Simulation summary

Task: estimate the r2SCAN meta-GGA result for SiCO2Cl in C2/m.
Answer: average Si-site bond length (4 nearest neighbors) 2.153 Å